{"formula": "Y3MgAu2", "sg": "P4/mmm", "xc": "DFT-r2SCAN", "states at Fermi level with spin-orbit coupling [per eV per atom]": 0.66}
{"formula": "C17H8Fe2O5", "sg": "P-1", "xc": "r2SCAN+rVV10", "formation energy [eV/atom]": -0.20}
{"formula": "Ag3Cl6I2Re", "sg": "C2/m", "xc": "r2SCAN+rVV10", "formation energy [eV/atom]": -0.65}
{"formula": "titanium sesquioxide", "sg": "Cc", "xc": "DFT-HSE06", "calculated least direct gap [eV]": 2.04}
{"formula": "C8H8FNO", "sg": "Cc", "xc": "r2SCAN+rVV10 shifted to the HSE06 gap", "refractive index at 589 nm (at 15° from a)": 1.69, "refractive index at 589 nm (along b)": 1.78, "refractive index at 589 nm (at 11° from c)": 1.82}
{"formula": "Fe3Mn", "sg": "Imm2", "xc": "DFT-r2SCAN", "absorption of a small sphere in water (400 to 700 nm) [μm²/μm³]": 16, "absorption of a small sphere in water (700 to 1350 nm) [μm²/μm³]": 6.7}
{"formula": "Bi2O6Pb", "sg": "P42/mnm", "xc": "DFT-r2SCAN", "field gradient Vzz (Pb) [×10²¹ V/m²]": 19.7, "field gradient's asymmetry (Pb)": 0.33, "field gradient Vzz (Bi) [×10²¹ V/m²]": 15.1, "field gradient's asymmetry (Bi)": 0.46, "quadrupole coupling size (Bi) [MHz]": 154, "highest NQR line (Bi) [MHz]": 25.2}
{"formula": "AlFe6Ti5", "sg": "Immm", "xc": "DFT-r2SCAN", "electrons per atom (filled shells, Ti 3d)": 2.9, "band centre from the Fermi level (filled shells, Ti 3d) [eV]": -1.98, "electrons per atom (filled shells, Fe 3d)": 7.0, "band centre from the Fermi level (filled shells, Fe 3d) [eV]": -1.50, "electrons per atom (filled shells, Al 3p)": 2.5, "band centre from the Fermi level (filled shells, Al 3p) [eV]": -3.15}